Calculated properties

## BaAlInSe2Te2 (space group Ama2)
DFT-HSE06 results
remark: doubtful: it includes the strain energy of another functional's geometry
energy of mixing ΔE$_{mix}$ (reference states: BaAl$_{2}$Se$_{2}$Te$_{2}$ and BaIn$_{2}$Se$_{2}$Te$_{2}$, both in space group Cccm): 3.812 meV/atom